Simulation summary

According to r²SCAN+rVV10, a parallel bilayer of BN with its upper layer shifted 5/12 of the cell's long diagonal from Ab Ab stacking (at +2% biaxial strain, sites lettered from the bottom, anions in capitals, Ab Bc is at 1/3) (remark: not checked against measurements) has an energy relative to Ab Bc stacking of 2.72 meV per unit cell, an interlayer spacing d (between the facing atomic planes) of 3.318 Å and a dipole potential step (upper vacuum relative to lower vacuum) of 86.7 mV.